{"compound": "orthorhombic Au2Cs5IO", "space_group": "Immm, orthorhombic", "method": "r2SCAN+rVV10", "mean electron mass [electron masses]": 1.10}